1. orthorhombic MoLaO3 (No. 62): r2SCAN meta-GGA bulk modulus B 182 GPa
2. monoclinic potassium trimolybdate (No. 15): G0W0 with the Bethe-Salpeter equation (from r2SCAN) calculated Eg^opt (G0W0+BSE) 3.65 eV, lowest G₀W₀-BSE excitation energy at Q = 0 3.66 eV, calculated exciton binding energy Eb accounted for in the optical band gap 2.11 eV
3. Ca2ScSbO6 (P21/c): r2SCAN meta-GGA average volume per atom 12.2 Å^3/atom
4. hexagonal CuLa3SiS7 (No. 173): r2SCAN meta-GGA magnetic moment per atom 0.00 Bohr magnetons per atom
5. monoclinic Bi2PbTeSe3 (No. 11): r2SCAN+rVV10 average volume per atom 32.2 Å^3/atom
6. tetragonal Au5Pd7(113) (No. 115): r2SCAN meta-GGA electron work function 5.31 eV
7. tetragonal AlKTe2 (No. 140): r2SCAN+rVV10 average volume per atom 31.7 Å^3/atom
8. rhombohedral Co3MnZrSc(11-20) (No. 160): r2SCAN meta-GGA surface energy 2.24 J m⁻²
9. cubic OsWV2 (No. 225): r2SCAN meta-GGA calculated density 14.19 g/cm^3, energy relative to competing phases 20 meV/atom, cohesive energy (E_coh) 6.66 eV per atom, DOS at EF 0.46 per eV per atom
10. Ca2P2S6 (P21/c): r2SCAN+U, scaled to measurement Mn²⁺ emission energy (r2SCAN+U) 1.63 eV
11. orthorhombic SnZrO3 (No. 55): HSE06 hybrid DFT magnetic moment per atom 0.00 Bohr magnetons per atom
12. tetragonal Zn2HgMg2Se5 (No. 119): r2SCAN+rVV10 magnetic moment per atom 0.00 Bohr magnetons per atom
13. cubic Mg16S15Cl (No. 217): r2SCANh E_f -1.61 eV per atom
14. orthorhombic SnAg5Mg2 (No. 55): r2SCAN+rVV10 bulk modulus B 86 GPa
15. tetragonal SnAlAgS4 (No. 82): r2SCAN meta-GGA calculated band gap 2.04 eV
16. rhombohedral La15Ba8SbO32 (No. 166): HSE06 hybrid DFT magnetic moment per atom 0.00 Bohr magnetons per atom